{"formula": "orthorhombic FeCo3", "sg": "Imma", "xc": "r2SCAN meta-GGA", "log moment slope with log volume": 0.37, "hydrostatic bulk modulus [GPa]": 205}
{"formula": "monoclinic Zr2MnGe2", "sg": "C2/m", "xc": "r2SCAN meta-GGA", "log moment slope with log volume": 1.13, "hydrostatic bulk modulus [GPa]": 124}
{"formula": "TiV6W5", "sg": "Immm", "xc": "r2SCAN meta-GGA", "log moment slope with log volume": 13.5, "hydrostatic bulk modulus [GPa]": 233}
{"formula": "Nb2Co3Ru3", "sg": "Pmmm", "xc": "r2SCAN meta-GGA", "log moment slope with log volume": 2.66, "hydrostatic bulk modulus [GPa]": 218}
{"formula": "tetragonal NiPd6Cu", "sg": "P4/mmm", "xc": "r2SCAN meta-GGA", "log moment slope with log volume": 1.57, "hydrostatic bulk modulus [GPa]": 180}
{"formula": "Y4Mg3Pd", "sg": "P4/mmm", "xc": "r2SCAN meta-GGA", "log moment slope with log volume": 1.22, "hydrostatic bulk modulus [GPa]": 50.3}
{"formula": "hexagonal Y6IrGe2", "sg": "P-62m", "xc": "r2SCAN meta-GGA", "log moment slope with log volume": 0.02, "hydrostatic bulk modulus [GPa]": 72.2}
{"formula": "orthorhombic Fe4Ni5", "sg": "Immm", "xc": "r2SCAN meta-GGA", "log moment slope with log volume": 0.39, "hydrostatic bulk modulus [GPa]": 198}